Task: estimate the HSE06 result for N on O's site in monoclinic ZrO2 (P21/c) (on the O site with 3 Zr neighbours at a mean 2.09 Å, net spin 1 μB at charge +4 and 0 μB at charge +3, in a metastable form at charge +3) (remark: it has rearranged away from the named sites; one charge is never the lowest (negative U)).
Answer: E(4+/3+) - E_VBM 1.84 eV and E_CBM - E(4+/3+) 3.45 eV